## zinc-blende Si0.5Ge0.5, Mn_{Si} defect, an ordered alloy, charge -2, spin 5/2, about Td symmetry, nucleus: Si with 4 Ge at 2.37 to 2.41 Å, 3.94 Å from the atom with the most spin, mean of 12 alike
r2SCAN on HSE06 geometries results
remark: a mean over unlike nuclei or directions
site spin magnetisation (Voronoi-cell integration): 0.018 electrons

## 4H-SiC, Ru_{i} defect, 4H polytype, charge +1, spin 1/2, about Cs symmetry, nucleus: Ru with 6 Si at 2.14 to 2.63 Å and 6 C at 2.19 to 2.35 Å, part of the defect and with the most spin
HSE06 results
site spin magnetisation (Voronoi-cell integration): 0.549 electrons
site-projected net spin of s character (PAW sphere): 0.002 electrons
local p-channel spin population (PAW-sphere projection): 0.001 electrons
d-projected spin magnetization within the atom's PAW sphere: 0.543 electrons

## AlN, Li_{Al}-S_{N} complex, charge +1, spin 1, about Cs symmetry, nucleus: S with 3 Al at 2.22 to 2.25 Å and 1 Li at 2.27 Å, part of the defect, 3.03 Å from the atom with the most spin
DD-PBE0 on HSE06 geometries results
site spin magnetisation (Voronoi-cell integration): 0.115 electrons

## ordered Hf0.5Zr0.5O2 (space group Pc), Y_{Zr}-H_{i} complex, polar orthorhombic phase, Hf and Zr in alternate (001) planes, charge -1, spin 1/2, about C1 symmetry, nucleus: Y with 7 O at 2.15 to 2.36 Å and 1 H at 2.69 Å, part of the defect, 5.09 Å from the atom with the most spin
HSE06 results
remark: this charge is never the stable one
site spin magnetisation (Voronoi-cell integration): 0.003 electrons
d-projected spin magnetization within the atom's PAW sphere: 0.003 electrons

## monoclinic HfO2 (space group P21/c), Y on Hf's site next to interstitial Cu, charge +1, spin 1/2, about C1 symmetry, nucleus: Cu with 4 O at 1.90 to 1.92 Å and 2 Hf at 2.55 Å, part of the defect and with the most spin
r2SCAN on HSE06 geometries results
site spin magnetisation (Voronoi-cell integration): 0.564 electrons

## hexagonal La2O3 (space group P-3m1), Hf_{La}-V_{La} complex, charge -3, spin 1/2, about C1 symmetry, nucleus: Hf with 5 O at 1.99 to 2.13 Å, part of the defect, 4.05 Å from the atom with the most spin
HSE06 results
remark: not fully relaxed; probably depends on the cell's size
site spin magnetisation (Voronoi-cell integration): 0.011 electrons
site-projected net spin of s character (PAW sphere): 0.001 electrons
d-projected spin magnetization within the atom's PAW sphere: 0.009 electrons

## Ge, Bi_{Ge}-P_{Ge} complex, at the measured lattice, charge +1, spin 1/2, about Cs symmetry, nucleus: Ge with 4 Ge at 2.44 to 2.45 Å, 5.95 Å from the atom with the most spin, mean of 2 alike
HSE06 results
remark: this charge is never the stable one
site spin magnetisation (Voronoi-cell integration): 0.011 electrons
site-projected net spin of s character (PAW sphere): 0.003 electrons
local p-channel spin population (PAW-sphere projection): 0.003 electrons

## hafnon (HfSiO4), Al_{Si}-Si_{Hf} complex, charge 0, spin 1/2, about C1 symmetry, nucleus: O with 1 Si at 1.63 Å and 2 Hf at 2.13 to 2.24 Å, 4.92 Å from the atom with the most spin
r2SCAN on HSE06 geometries results
remark: a lower, rearranged state exists
site spin magnetisation (Voronoi-cell integration): 0.022 electrons

## Si, Au_{Si}-Li_{i} complex, charge +1, spin 3/2, about C3v symmetry, nucleus: Si with 3 Si at 2.34 Å and 1 Au at 2.42 Å, 2.42 Å from the atom with the most spin
DD-PBE0 on HSE06 geometries results
remark: the ground state is unsure
site spin magnetisation (Voronoi-cell integration): 0.241 electrons

## β-Si3N4, Tc_{Si} defect, charge -2, spin 1/2, about C1 symmetry, nucleus: Tc with 5 N at 1.96 to 2.45 Å, part of the defect and with the most spin
r2SCAN on HSE06 geometries results
site spin magnetisation (Voronoi-cell integration): 0.722 electrons

## GaAs, Zr_{Ga} defect, charge 0, spin 1/2, about D2 symmetry, nucleus: Ga with 4 As at 2.44 to 2.46 Å, 4.06 Å from the atom with the most spin, mean of 4 alike
DD-PBE0 on HSE06 geometries results
site spin magnetisation (Voronoi-cell integration): 0.016 electrons

## monoclinic ZrO2 (space group P21/c), Hf_{Zr}-O_{i} complex, charge +1, spin 1/2, about C1 symmetry, nucleus: Zr with 8 O at 2.10 to 2.30 Å, 2.19 Å from the atom with the most spin
r2SCAN on HSE06 geometries results
remark: this charge is never the stable one
site spin magnetisation (Voronoi-cell integration): -0.013 electrons